Calculated properties

According to r2SCAN, YLuTaNbO8 [P2] has a theoretical density of 7.632 g/cc, an avg. NN distance r_NN of 1.970 Å, a unit-cell edge length a of 5.090 Å, a unit-cell parameter b of 5.419 Å, a unit-cell parameter c of 5.281 Å and a conventional-cell β of 96.02 °.
According to PBEsol, Si₅GeN₈ [I4̄, #82] has a theoretical density of 3.905 g/cc, an avg. NN distance r_NN of 1.749 Å, a unit-cell edge length a of 6.499 Å, a unit-cell parameter c of 6.547 Å, an average nearest-neighbor distance around Ge (CN = 4) of 1.834 Å and an average nearest-neighbor distance around Si (CN = 4) of 1.750 Å.
At the PBEsol level, Mg₂CdSnZn₄O₈ [P1, #1] shows a theoretical density of 5.349 g/cc, an avg. NN distance r_NN of 2.003 Å, a unit-cell edge length a of 5.821 Å, a unit-cell parameter b of 6.575 Å, a unit-cell parameter c of 6.580 Å and an average nearest-neighbor distance around Cd (CN = 4) of 2.204 Å.
According to PBEsol, TiSn2Si3O12 [P2] has a theoretical density of 3.430 g/cc, an avg. NN distance r_NN of 1.691 Å, a unit-cell edge length a of 5.740 Å, a unit-cell parameter b of 5.108 Å, a unit-cell parameter c of 9.274 Å and a conventional-cell β of 91.45 °.